Computed values

Compound	Space group	System	Method	Total spin population on the N atoms [electrons]	Total spin population on the Si atoms [electrons]
β-Si3N4	P63/m	N on Si's site, charge -2, spin 1/2, about C1 symmetry	DD-PBE0 on HSE06 geometries	0.93	0.07